DFT results

According to scalar-relativistic CCSD(T), the Ge–Bi pair (neutral atoms, isolated) (lowest electronic state found, classical scattering by the repulsive part of the potential, by centre-of-mass energy) (remark: not checked against measurements) has a momentum-transfer cross section at 100 eV of 4.99 Å² and a momentum-transfer cross section at 300 eV of 3.25 Å².